formula & symmetry & case & theory & avg. NN distance r_NN [Å] & film thickness (nucleus to nucleus) [Å] & shortest interatomic distance [Å] \\
\hline
(100)-oriented Sn2Ti3N5 surface & C2/m & slab thickness = 10.0 Å & DFT-PBEsol & 1.996 & 10.35 & 1.871 \\